Computed values

PBEsol+SOC run on Mo3Pt2 [P63/mmc] finished: computed E_gap = 0.00 eV
PET-MAD-S 1.6 (machine-learned potential) run on B2NSb, sheet finished: lowest zone-centre optic mode frequency (negative when imaginary) = 126.2 cm-1
PET-MAD-S 1.6+D3(BJ) (machine-learned potential) run on BaPbF6 [R-3] finished: lowest zone-centre optic mode frequency (negative when imaginary) = 96.01 cm-1
r2SCAN meta-GGA run on GeSi6C [Amm2], +0.75% uniaxial strain along [001] finished: lattice constant a = 3.660 Å, lattice parameter b = 7.383 Å, lattice parameter c = 10.51 Å, ρ = 2.961 g/cm^3, mean nearest-neighbor separation = 2.149 Å, smallest first-neighbour distance of germanium = 2.297 Å